hybrid DFT (HSE06) predicts that FeMoTa<sub>2</sub> [Fm-3m] has a ΔH<sub>f</sub> of 0.04 eV per atom.
DFT (PBEsol) predicts that La2FeAlSe6 [Fm-3m] has a ΔH<sub>f</sub> of -0.99 eV per atom.
MACE-MPA-0 (machine-learned potential) predicts that AgScO<sub>2</sub> [P3m1] has a ΔH<sub>f</sub> of -2.33 eV per atom.
DFT-LDA gives SnMn<sub>3</sub>N [Cmcm] (remark: doubtful: it includes the strain energy of another functional's geometry) a ΔH<sub>f</sub> of -0.17 eV per atom.
rVV10 gives Rb<sub>2</sub>GeSb<sub>2</sub> [Ibam] (remark: doubtful: it includes the strain energy of another functional's geometry) a ΔH<sub>f</sub> of -0.31 eV per atom.
RPA@PBEsol predicts that VAs [I4<sub>1</sub>md] (remark: doubtful: it includes the strain energy of another functional's geometry) has a ΔH<sub>f</sub> of -0.55 eV per atom.
MACE-MPA-0+D3(BJ) (machine-learned potential) gives C<sub>7</sub>H<sub>8</sub>O<sub>2</sub>Te [P-1] (remark: doubtful: it relaxed to a cell whose proportions differ from the given one's by over 8%) a ΔH<sub>f</sub> of -0.23 eV per atom.
vdW-DF-C09 predicts that monoclinic Cu<sub>2</sub>GeS<sub>3</sub> (remark: doubtful: it includes the strain energy of another functional's geometry) has a ΔH<sub>f</sub> of -0.48 eV per atom. As measured, it has a formation enthalpy of -213.7 kJ/mol (298 K, EMF).
r2SCAN+rVV10 gives Fe<sub>2</sub>YSrO<sub>5</sub> [P4/mmm] a ΔH<sub>f</sub> of -2.57 eV per atom.
rMS-RPBEl gives NiRu<sub>3</sub>Si<sub>4</sub> [R3] (remark: doubtful: it includes the strain energy of another functional's geometry) a ΔH<sub>f</sub> of -0.60 eV per atom.
MACE-MPA-0 (machine-learned potential) gives Al<sub>4</sub>Ir<sub>2</sub>Mn [R-3m] a ΔH<sub>f</sub> of -0.73 eV per atom.
DFT (PBEsol) gives Cu<sub>2</sub>Fe<sub>3</sub>Pt<sub>3</sub> [Cmmm] a ΔH<sub>f</sub> of -0.09 eV per atom.